Simulation summary

When a surface N atom (bonded to 2 H and Si, and to Hf of the adsorbate; donating an H bond to N; level with the adsorbate-free surface's top heavy atom; one of 3 alike) beside the adsorbed product of the step N-H* + HfBr4 → N-HfBr3* + HBr on β-Si3N4(0001) (6.0 NH2/nm², 6.0 NH/nm²) (θ = 0.67 nm⁻²) is calculated with r²SCAN+rVV10 (remark: the product may have lower forms), the shortest bond length N-H is 1.01 Å, the longest bond length N-H is 1.02 Å, the bond length N-Si is 1.74 Å, the bond length N-Hf (to the adsorbate) is 2.39 Å and the hydrogen-bond length from H to its acceptor (donated to N) is 2.22 Å.
When the reaction Ga* + NH3(g) → Ga(NH3)* at a top Ga atom (originally bonded to 5 F) on GaF3(01-12) at its fivefold site (in-plane supercell area: 2.01 nm2) is calculated with ωB97M-V//r²SCAN+rVV10 (remark: not checked against measurements), the reaction energy of the ligand's uptake is -2.46 eV.
When an In atom (neighbours O at 2.03, 2.14, 2.18 and 2.25 Å; nearest metal Zn at 2.96 Å; 1.88 Å from the defect) with the most spin in its sphere at an O vacancy (charge +1; the missing O was bonded to 2 In and 2 Zn; nearest metals In at 1.9 Å, In at 2.2 Å, Zn at 2.4 Å, Zn at 3.1 Å and Zn at 3.6 Å) in amorphous InGaZnO4 with a low mass density of 5.53 g cm⁻³ is calculated with r2SCAN meta-GGA (remark: not checked against measurements; a learned potential made the glass; this method's Ga and In couplings were 30 to 70% too small in two measured radicals; the isotropic part lacks core polarization; this form is never the stable one in HSE06), the isotropic ¹¹⁵In hyperfine coupling is 2601 MHz, the principal ¹¹⁵In hyperfine value (smallest in size) is 2528 MHz, the principal ¹¹⁵In hyperfine value (middle in size) is 2531 MHz and the principal ¹¹⁵In hyperfine value (largest in size) is 2744 MHz.
When a Ga atom (neighbours O at 1.81, 1.83, 1.86 and 1.94 Å; nearest metal In at 2.98 Å; 5.4 Å from the defect) at an O vacancy holding one H (charge 0; as H on metal; the missing O was bonded to 3 In; nearest metals In at 2.0 Å, In at 2.2 Å, In at 2.4 Å, Zn at 3.4 Å and Zn at 3.5 Å) in amorphous InGaZnO_x (In/Ga/Zn molar ratio 3/1/2) is calculated with r2SCAN meta-GGA (remark: not checked against measurements; a learned potential made the glass; it may ionize in a larger cell; this method's Ga and In couplings were 30 to 70% too small in two measured radicals; the isotropic part lacks core polarization; this form is never the stable one in HSE06), the isotropic ⁶⁹Ga hyperfine coupling is 129 MHz, the principal ⁶⁹Ga hyperfine value (smallest in size) is 125 MHz, the principal ⁶⁹Ga hyperfine value (middle in size) is 126 MHz and the principal ⁶⁹Ga hyperfine value (largest in size) is 135 MHz.
We ran harmonic transition-state theory on RPBE//rev-vdW-DF2 on the elementary step CH3C(CH2)CH3* + * → CH3C(CH)CH3* + H* on Ru(10-15) and found that its log10 of the forward rate constant in s⁻¹ (200 °C) is 7.7, its log10 of the forward rate constant in s⁻¹ (300 °C) is 8.6, its log10 of the forward rate constant in s⁻¹ (400 °C) is 9.2, its log10 of the backward rate constant in s⁻¹ (300 °C, per site at unit coverages) is 7.0 and its log10 of the reaction probability per collision from the gas (300 °C) is -2.4.
We ran transition-state theory on r²SCAN+rVV10 on the reaction (O)2Al(OiPr)* + H2O → (O)2Al(OH)* + iPrOH (co-reactant's ligand exchange; following O-H* + AlMe2(OiPr) → O-AlMe(OiPr)* + CH4 and then O-H* + O-AlMe(OiPr)* → (O)2Al(OiPr)* + CH4; the grafted Al is bonded to one Al, two O and one OH of the surface) on hydroxylated α-Al2O3(0001) surface (15.3 bridging OH nm⁻²) (1.37 nm² simulation cell) (remark: this method missed its lab check on barriers; the products lie above the transition state) and found that its log10 of the rate of crossing the barrier in s⁻¹ (from the gas at 1 Torr, per free site, 100 °C) is 5.0, its log10 of the rate of crossing the barrier in s⁻¹ (from the gas at 1 Torr, per free site, 200 °C) is 4.4, its log10 of the rate of crossing the barrier in s⁻¹ (from the gas at 1 Torr, per free site, 300 °C) is 4.0, its log10 of the rate of crossing the barrier in s⁻¹ (from the gas at 1 Torr, per free site, 400 °C) is 3.8, its log10 of the rate constant of crossing the barrier in s⁻¹ (from the adsorbed state, 100 °C) is 6.0 and its log10 of the rate constant of crossing the barrier in s⁻¹ (from the adsorbed state, 200 °C) is 7.6.
When the asymmetric 35.4° grain boundary (1 -4 1)/(-11 -4 5) (Σ27) in fluorite AuAl2 is calculated with DFT (PBEsol) (remark: not checked against measurements), the grain boundary energy is 0.98 J/m².
When hydrogen replacing selenium in As2Se3 (diarsenic triselenide) (C2/m) (Wyckoff position 4i, 3-fold coordinated by As at 2.64 Å on average, chemical potentials chosen to minimize the formation energy, μ_H = -0.71 eV and μ_Se = -0.2 eV referenced to the elements) is calculated with r²SCAN+rVV10 with HSE06 band edges (remark: not checked against measurements), the formation energy with Fermi level at valence band top (charge +1) is 0.83 eV, the formation energy with Fermi level at valence band top (charge -1) is 2.01 eV and the formation energy with Fermi level in mid gap is 1.36 eV.
We ran ωB97X-D3(BJ) on the RhCl(CO)2···HN(CH3)2 reactant complex on the gas-phase protonolysis pathway to Rh(N(CH3)2)(CO)2 + HCl (spin-zero state) and found that its entropy at 298 K and 1 bar relative to the separated reactants is -176.5 J/(mol K) and its total Hirshfeld charge on the first reactant's atoms is -0.24 e.
We ran harmonic transition-state theory on rev-vdW-DF2 on the reaction C2H4* → 2 CH2* on Si-terminated ZrSi2(021) (axes c < a < b) (remark: this method missed its lab check on barriers) and found that its log10 of the forward rate constant in s⁻¹ (200 °C) is 6.1, its log10 of the forward rate constant in s⁻¹ (300 °C) is 7.3, its log10 of the forward rate constant in s⁻¹ (400 °C) is 8.2, its log10 of the backward rate constant in s⁻¹ (300 °C, per site at unit coverages) is 5.2 and its log10 of the reaction probability per collision from the gas (300 °C) is 0.0.
When Al on the Zn site at the 180° domain boundary on the (11-20) plane in wurtzite ZnO (armchair inversion domain boundary, supercell charge +1, wall cross-section 116 Å² per defect, wall advancing without bending) is calculated with PBEsol on r²SCAN+rVV10 geometries (remark: not checked against measurements), the barrier for the same area of wall without the defect is 0.956 eV.
When C2H4 adsorbed on the mixed aluminum/scandium-terminated (111) face of Al3Sc already covered with 13.8 nitrogen atoms per square nanometer (periodic surface cell of 1.16 square nanometres) is calculated with r²SCAN+rVV10//rev-vdW-DF2 (remark: the same calculation in rev-vdW-DF2 missed its lab check on clean surfaces; the surface itself rearranges; the layer rearranges into a lower form than its reference; the layer is metastable), the adsorption energy (negative if bound) is -2.04 eV and the change in adsorption energy from the clean surface (positive if weaker) is -0.89 eV.
We ran r²SCAN ΔSCF on r²SCAN+rVV10 geometries on an O atom (bonded to C, and to 3 Mo of the surface) of intact adsorbed tBuCOOH on bare Mo(110) slab (θ = 0.89 nm⁻²) (remark: not checked against measurements) and found that its core-level O 1s binding-energy shift (relative to O bonded to C in gaseous tBuCOOH, after adding the adsorbate-free surface's work function) is -1.41 eV, its initial-state part of the O 1s shift (relative to O bonded to C in gaseous tBuCOOH, after adding the adsorbate-free surface's work function) is 2.57 eV and its final-state (screening) part of the O 1s shift (relative to O bonded to C in gaseous tBuCOOH, after adding the adsorbate-free surface's work function) is -3.98 eV.
We ran ωB97X-D3(BJ) on gaseous GeBr2⁺ (doublet, cation of: dibromogermylene) and found that its harmonic wavenumber (mode 1 of 3 in ascending order) is 94 cm-1, its harmonic wavenumber (mode 2 of 3 in ascending order) is 303 cm-1 and its harmonic wavenumber (mode 3 of 3 in ascending order) is 378 cm-1.
When perovskite SrTiO3 with 4 Ca for Sr in 8 formula units (one quasi-random cell, (110) film clamped to the lattice of SrRuO3, space group P1, pseudocubic axes a ≤ b, single domain at 0 K and fixed strain) is calculated with DFT (PBEsol) (remark: the same calculation in r2SCAN+rVV10 missed its lab check; the perovskite cell's tilts and polarity may come from its cation order; a very soft mode makes the permittivity uncertain normal to the film; functionals give different space groups; for one orientation of the dopants; the cell is polar, so this may be a frozen ferroelectric's response; omits the quantum motion that keeps real SrTiO3 non-polar), the lowest principal static permittivity is 38.9, the middle principal static permittivity is 219 and the highest principal static permittivity is 700.
We ran PBEsol ΔSCF on r²SCAN+rVV10 geometries on a surface O atom (bonded to 3 Hf, and to Hf of the adsorbate; 1.0 Å below the adsorbate-free surface's top heavy atom) beside the adsorbed product of the step (O)2Hf(NEtMe)2* + H2O → (O)2Hf(NEtMe)(OH)* + HNEtMe (earlier: Hf(NEtMe)4 binds at O-H and loses NEtMe as HNEtMe, then the grafted group loses NEtMe as HNEtMe to another O-H) on hydroxylated monoclinic HfO2(-111), with 2.3 terminal OH and 2.3 bridging OH per nm² (coverage 0.76 per nm²) (remark: its lab check passed, but had no case like this; the product may have lower forms) and found that its core-level O 1s binding energy (from the vacuum level of the adsorbate-free surface, calibrated to one measured line) is 535.48 eV and its core-level O 1s binding-energy shift (relative to the substrate's own line) is 0.14 eV.
When the reaction O-SiH3* + H2O2 → O-SiH2(OH)* + H2O (oxidant's insertion; following O-H* + SiH3(NiPr2) → O-SiH3* + HNiPr2; the grafted Si is bonded to one O of the surface) on hydroxylated (101) surface of α-cristobalite SiO2, 4.9 OH nm⁻², all single silanols (1.63 nm² simulation cell) is calculated with transition-state theory on r²SCAN+rVV10 (remark: not checked against measurements), the log10 of the rate of crossing the barrier in s⁻¹ (from the gas at 1 Torr, per free site, 100 °C) is 0.8, the log10 of the rate of crossing the barrier in s⁻¹ (from the gas at 1 Torr, per free site, 200 °C) is 0.7, the log10 of the rate of crossing the barrier in s⁻¹ (from the gas at 1 Torr, per free site, 300 °C) is 0.6, the log10 of the rate of crossing the barrier in s⁻¹ (from the gas at 1 Torr, per free site, 400 °C) is 0.6, the log10 of the rate constant of crossing the barrier in s⁻¹ (from an intermediate, 100 °C) is -7.2 and the log10 of the rate constant of crossing the barrier in s⁻¹ (from an intermediate, 200 °C) is -3.4.
We ran transition-state theory on r²SCAN+rVV10 on WF6 adsorbed on a full inhibitor layer of bis(dimethylamino)dimethylsilane (bound by SiMe2(NMe2)2 → SiC4H12N* + C2H6N*; 1.1 per nm²) on clean TiN(100) surface (1.78 nm² periodic slab model) (remark: not checked against measurements; with estimated vibrations) and found that its Arrhenius activation energy of molecular desorption (400 °C) is 3.40 eV, its log10 of the prefactor of molecular desorption in s⁻¹ (400 °C) is 17.9, its log10 of the rate constant of molecular desorption in s⁻¹ (250 °C) is -14.9, its log10 of the rate constant of molecular desorption in s⁻¹ (400 °C) is -7.6 and its log10 of the rate constant of molecular desorption in s⁻¹ (550 °C) is -3.0.
When 3C-SiC (F-43m) containing 1.5×10²¹ cm⁻³ of substitutional Al_Si (3.12% of the Si sublattice) (regularly spaced neutral dopants, constrained to the pristine r2SCAN cell, no SO coupling) is calculated with TASK on r²SCAN geometries (remark: the same calculation in HSE06 missed its lab check), the optical effective mass (undoped host with as many holes in rigid bands) is 0.675 m_e and the unscreened plasma energy (undoped host with as many holes in rigid bands) is 1.76 eV.
We ran LDA on r²SCAN+rVV10 geometries on a freestanding (101)-oriented tetragonal Hf0.5Zr0.5O2 (P42/nmc) thin film with a thickness of 6 cation layers (layered order with alternate Hf and Zr planes, 3.6 × 3.6 × 5.2 Å reference cell for indices, 1×2 in-plane repeat, no surface passivation) (remark: not checked against measurements) and found that its surface energy (mean of both faces) is 1.4 J/m2, its energy relative to the bulk monoclinic (P21/c) phase is 418.3 meV per cation, its energy of the crystal that it was cut from relative to the bulk monoclinic (P21/c) phase is 84.7 meV per cation and its magnitude of the difference between its faces' vacuum levels is 0.03 eV.
We ran DFT (PBEsol) on layered hexagonal (held flat) GaN with B on 16.7% of the cation sites (clamped to the wurtzite phase's (0001) plane at -2% biaxial strain, one quasi-random Ga40B8N48 cell) (remark: not checked against measurements) and found that its lattice constant a is 3.012 Å and its lattice constant c is 5.795 Å.
We ran HSE06 ΔSCF on an O atom (bonded to 1 H at 0.98 Å and 2 Al at 1.76 to 1.92 Å; bonded to the added H; 5.6 Å into the amorphous Al2O3 from the interface) at interstitial H (charge +1; 5.1 Å into the amorphous Al2O3 from the interface) in a stack of amorphous Al2O3/amorphous SiO2 heterostructure (remark: atoms' shifts narrowly missed their lab check; one small model of the interface; includes a wider rearrangement of the stack) and found that its core-level O 1s binding-energy shift (relative to the mean line inside the amorphous Al2O3 without the defect) is 1.40 eV.
When AlN, layered hexagonal, buckling suppressed by constraint, Gd dopant on 41.7% of cation sites (0 GPa, Al28Gd20N48 quasirandom supercell, single configuration) is calculated with r²SCAN+rVV10, the volume per cation site is 26.61 Å³ and the c/a ratio is 1.314.
When an In atom (bonded to 6 O at 2.12 to 2.40 Å) in non-crystalline In-Zn oxide of metal composition In:Zn = 1:3 (melt-quench model no. 1, without defects) is calculated with r2SCAN meta-GGA (remark: such values missed their lab check, which had only other elements; a learned potential made the glass), the quadrupole coupling C_Q of ¹¹⁵In is -227 MHz and the field-gradient asymmetry η is 0.42.
We ran PBE0-D3(BJ) on the gas-phase reaction GeH3(OSiMe3) → GeH3 + OSiMe3 (remark: not checked against measurements) and found that its bond dissociation enthalpy at 298 K is 413.4 kJ/mol and its reaction entropy at 298 K and 1 bar is 155 J/(mol K).
We ran rev-vdW-DF2 on the reaction Ti(N(CH3)2)2(C2H5)Cl* → Ti(N(CH3)2)2(C2H4)Cl* + H* on Al-terminated Al3Ti(110) (remark: further bonds break past the saddle) and found that its C-H distance in the transition state (breaking bond) is 1.65 Å, its magnitude of the transition state's imaginary frequency (rigid slab) is 421 cm-1, its net Bader charge on the adsorbate in the transition state is -1.50 e and its zero-point correction to the forward barrier is -0.12 eV.
We ran r2SCAN meta-GGA on self-trapped holes (a peroxide at charge +2) in amorphous In-Ga-Zn oxide (In:Ga:Zn = 10:1:1) (charge +2, as a peroxide ion, with O bonded to In at 2.27 Å, In at 2.35 Å, In at 2.40 Å, and O bonded to Ga at 1.98 Å, Zn at 2.16 Å, In at 2.46 Å) (remark: a learned potential made the glass) and found that its O-O bond length is 1.509 Å, its highest harmonic wavenumber of the defect's atoms, with the host held is 825 cm-1 and its mean Bader charge of that O is -0.72 e.
We ran PBE0-D3(BJ)//ωB97X-D3(BJ) on the gas-phase dissociative electron attachment e⁻ + AlMe3(py) → AlMe3⁻ + pyridine (py: pyridine) (remark: not checked against measurements) and found that its thermochemical threshold energy at 0 K is 1.10 eV.
When gaseous FeBr(CO)2⁻ (triplet, anion of: bromodicarbonyliron) is calculated with ωB97X-D3(BJ), the Hirshfeld charge on the Fe atom is -0.02 e, the Hirshfeld charge on the Br atom is -0.45 e, the Hirshfeld charge on each carbonyl ligand is -0.27 e, the Hirshfeld spin population on the Fe atom is 2.40, the Hirshfeld spin population on the Br atom is 0.08 and the Hirshfeld spin population on each carbonyl ligand is -0.24.
When one C atom captured by the Si monovacancy in Ni3Si (trinickel silicide) (Pm-3m) (C coordinated by 4 Ni, vacancy formation energy included, referenced to diamond and elemental Si) is calculated with r²SCAN+rVV10 on rescaled r²SCAN geometries (remark: not checked against measurements), the solution energy (without zero-point energy) is 4.51 eV.
When the reaction Cu(CH3CH(CH2)CH3)* → Cu(CH3C(CH2)CH3)* + H* on Al-terminated θ-CuAl2(001) is calculated with harmonic transition-state theory on RPBE//rev-vdW-DF2 (remark: the barrier may be too low, as DFT didn't follow the whole path), the log10 of the forward rate constant in s⁻¹ (200 °C) is 5.0, the log10 of the forward rate constant in s⁻¹ (300 °C) is 6.4, the log10 of the forward rate constant in s⁻¹ (400 °C) is 7.4 and the log10 of the backward rate constant in s⁻¹ (300 °C, per site at unit coverages) is 7.5.
We ran r2SCAN meta-GGA on an O atom (of a hydroxyl; neighbours In at 2.09 Å (which has 5 O), In at 2.17 Å (6 O); H at 0.980 Å; 0.98 Å from the defect) at interstitial H (charge +1; as a hydroxyl; nearest metals Zn at 2.3 Å, In at 2.6 Å, In at 2.8 Å, In at 2.9 Å and Zn at 3.2 Å) in non-crystalline In-Zn oxide of metal composition In:Zn = 1:2 (remark: such values missed their lab check; a learned potential made the glass; the sign means little, as η is near 1) and found that its quadrupole coupling C_Q of ¹⁷O is 6.27 MHz and its field-gradient asymmetry η is 0.79.